Computed values

crystal, space group, system, functional, remark, result
trigonal Br6 Ca1 La1 Na1, #143, -, MACE-MPA-0 (machine-learned potential), -, second-order elastic constant C44 17.75 GPa; VRH Poisson's ratio 0.330; polycrystalline longitudinal sound velocity 3.280 km s⁻¹; shear sound speed (polycrystalline) 1.653 km s⁻¹; Debye temperature ΘD from the average sound velocity 180.1 K
tetragonal Cu1 Ni5, #123, -, r2SCAN, -, N(E) within ~0.2 eV of EF 1.164 states/eV per atom; spin polarization near the Fermi level -76.09 %; maximum site-projected spin moment 0.750 μ_B
rhombohedral Mg5 S1 Se5 Zn1, #146, -, PET-MAD-S 1.6 (machine-learned potential), -, second-order elastic constant C44 15.89 GPa; VRH Poisson's ratio 0.341; polycrystalline longitudinal sound velocity 4.727 km s⁻¹; shear sound speed (polycrystalline) 2.323 km s⁻¹; Debye temperature ΘD from the average sound velocity 265.2 K
trigonal Pb4 Se5 Sn2 Te1, #156, at 2 GPa, optB88-vdW, -, theoretical direct band gap 0.281 eV
cubic Ge1 O3 Si1, #221, -, HSE06+BSE, -, optical transition energy (median) 5.813 eV
tetragonal Cu1 V1, #123, -, LDA, -, N(E) within ~0.2 eV of EF 1.150 states/eV per atom; Fermi-surface average of vF 3.954 10⁵ m/s
monoclinic As3 P1 Sn2 Zn2, #5, -, PET-OMat-S (machine-learned potential), without LO-TO splitting, highest Γ-point phonon frequency 305 cm⁻¹
tetragonal Cd2 O1 Se1, #115, -, PBEsol, -, bulk modulus 70 GPa
rhombohedral Mo1 N3 Ta1 W1, #146, -0.75% uniaxial strain along [0001], MACE-MPA-0 (machine-learned potential), -, strain energy Es 1.214 meV atom⁻¹; uniaxial normal stress (compression negative) -5.035 GPa
rhombohedral Ga1 In1 N7 Sc5, #160, -, r2SCAN, -, volume 11.3 Å³/atom
NaCaHfNbO6, F-43m, -, r2SCAN, -, CBM effective mass 0.52 m₀
rhombohedral Ag1 C1 N1 O1, #160, -, GW (G₀W₀@PBE), -, theoretical direct band gap 3.521 eV
cubic Fe1 Ru1 Sn1 Zr1, #215, -, PBEsol+DMFT, -, maximum long-time d-shell magnetic moment in the paramagnetic phase 0.298 μ_B; maximum short-time (τ = 0) d-shell moment 1.706 μ_B; quasiparticle mass enhancement 1/Z 1.585
tetragonal Fe2 In1 Ti1, #123, -, rVV10, -, volume 14.3 Å³/atom
monoclinic Bi2 S2 Sb1, #12, -, MACE-MPA-0 (machine-learned potential), without LO-TO splitting, highest Γ-point phonon frequency 255 cm⁻¹
Na2LiCu3Si6, R32, -, r2SCAN, -, ΔEf 0.23 eV per atom
TiNb2Sn, P42/mmc, -, LDA, -, theoretical energy band gap 0.00 eV
monoclinic In2 Mg1 S1 Se1 Te2, #7, -, LDA, doubtful: it includes the strain energy of another functional's geometry, total energy with respect to the P1 configuration with 67% unlike-atom pairs 10.93 meV atom⁻¹
rhombohedral Ga1 Mg1 O4 Sc1, #160, -, MACE-MPA-0 (machine-learned potential), -, bulk modulus 153 GPa
Ba2AuO2I, R-3m, -, PBEsol, -, G_Hill 13.71 GPa; Hill-averaged Young's modulus 37.18 GPa; second-order elastic constant C11 67.05 GPa; second-order elastic constant C12 38.01 GPa; second-order elastic constant C13 28.22 GPa
tetragonal Au1 Ga1 Ge1 Se4, #82, -, MACE-MPA-0 (machine-learned potential), -, lowest optical phonon frequency at Γ (imaginary shown as negative) 26.89 cm⁻¹
monoclinic Cu1 Mn1 Na1 Se2, #8, "+1.6% biaxial strain in the (001) plane, other dimensions held", PBEsol+DMFT, -, maximum long-time d-shell magnetic moment in the paramagnetic phase 4.764 μ_B; maximum short-time (τ = 0) d-shell moment 4.788 μ_B
trigonal Mn4 Nb1 W1, #164, -, r²SCAN+SOC, "doubtful: the average over energy may be far from the value at the Fermi level itself, and can even change the other way", N(E) within ~0.4 eV of EF 1.291 states/eV per atom
cubic Fe6 Pd1 Pt1, #225, +1% uniaxial strain along [001], MS2, -, N(E) within ~0.2 eV of EF 0.996 states/eV per atom; spin polarization near the Fermi level -70.35 %; maximum site-projected spin moment 2.879 μ_B; strain energy Es -0.744 meV atom⁻¹; uniaxial normal stress (compression negative) -1.397 GPa